Computed values

4H-silicon carbide (P6₃mc), (Ti_Si + Nᵢ) complex, 4H polytype, charge 0, spin 1/2, on the quasi-cubic site of Si, about Cs symmetry, nucleus: C with 4 Si at 1.85 to 1.90 Å, 2.56 Å from the atom with the most spin, mean of 2 alike by r2SCAN on HSE06 geometries → atomic spin population (Voronoi partitioning) 0.034 electrons
monoclinic hafnium dioxide, (Y_Hf + Cuᵢ) complex, charge -1, spin 1/2, about C1 symmetry, nucleus: Y with 7 O at 2.17 to 2.33 Å, part of the defect, 3.39 Å from the atom with the most spin by DD-PBE0 on HSE06 geometries (remark: this charge is never the stable one) → atomic spin population (Voronoi partitioning) 0.000 electrons
silicon (Si), (In_Si + Te_Si) complex, charge 0, spin 1/2, about C3v symmetry, nucleus: Si with 3 Si at 2.33 to 2.34 Å and 1 Te at 2.61 Å, with the most spin, mean of 3 alike by PBEsol on HSE06 geometries (remark: the cell is far too small for this state) → atomic spin population (Voronoi partitioning) 0.066 electrons
α-aluminium oxide (R3̄c), (La_Al + Hᵢ) complex, charge 0, spin 1/2, about C1 symmetry, nucleus: La with 9 O at 2.14 to 2.89 Å and 1 H at 2.82 Å, part of the defect, 2.82 Å from the atom with the most spin by r2SCAN on HSE06 geometries (remark: this charge is never the stable one) → atomic spin population (Voronoi partitioning) -0.003 electrons
α-quartz silicon dioxide, (N_O + S_O) complex, charge 0, spin 1/2, about C1 symmetry, nucleus: Si with 2 O at 1.61 to 1.62 Å, 1 N at 1.68 Å and 1 S at 2.09 Å, 1.68 Å from the atom with the most spin by r2SCAN on HSE06 geometries → atomic spin population (Voronoi partitioning) -0.006 electrons
HfZrO4 (Pc), Cr on Hf's site, polar orthorhombic phase, Hf and Zr in alternate (001) planes, charge +1, spin 1/2, about C1 symmetry, nucleus: Zr with 7 O at 2.03 to 2.30 Å, 3.33 Å from the atom with the most spin by r2SCAN on HSE06 geometries (remark: may be spin-contaminated) → atomic spin population (Voronoi partitioning) 0.006 electrons
aluminum nitride (AlN), (Ge_Al + Si_Al) complex, charge +1, spin 1/2, about Cs symmetry, nucleus: Si with 4 N at 1.72 to 1.80 Å, part of the defect, 3.22 Å from the atom with the most spin by HSE06 (remark: this charge is never the stable one) → atomic spin population (Voronoi partitioning) 0.024 electrons, Np↑ − Np↓ in the atom's PAW sphere 0.006 electrons, d-projected spin magnetization within the atom's PAW sphere 0.006 electrons
m-zirconium oxide, (Ga_Zr + Ta_Zr) complex, charge +1, spin 1/2, about C1 symmetry, nucleus: O with 3 Zr at 2.04 to 2.19 Å, 2.74 Å from the atom with the most spin by r2SCAN on HSE06 geometries (remark: a lower, rearranged state exists) → atomic spin population (Voronoi partitioning) 0.065 electrons
bixbyite yttrium(III) oxide, (Oᵢ + Oᵢ) complex, charge -1, spin 1/2, about C1 symmetry, nucleus: Y with 7 O at 2.26 to 2.36 Å, 2.26 Å from the atom with the most spin by HSE06 (remark: this charge is never the stable one) → atomic spin population (Voronoi partitioning) -0.009 electrons, l = 0 projected spin population in the atom's PAW sphere -0.002 electrons, Np↑ − Np↓ in the atom's PAW sphere -0.004 electrons, d-projected spin magnetization within the atom's PAW sphere -0.010 electrons, f-electron spin density integrated over the atomic PAW sphere 0.001 electrons
rutile stannic oxide, Zn_Sn, charge 0, spin 1, about C2v symmetry, nucleus: Sn with 6 O at 2.03 to 2.08 Å, 3.59 Å from the atom with the most spin, mean of 4 alike by r2SCAN on HSE06 geometries (remark: a lower, rearranged state exists) → atomic spin population (Voronoi partitioning) -0.001 electrons